First-principles data

* WTiHf2N4 (space group P2/m): MACE-MPA-0 (machine-learned potential) volume 11 Å³ per atom
* MgZnSiGeO6 (space group R3), +1.5% biaxial strain in the (0001) plane: PET-OMat-S+D3(BJ) (machine-learned potential) volume 10 Å³ per atom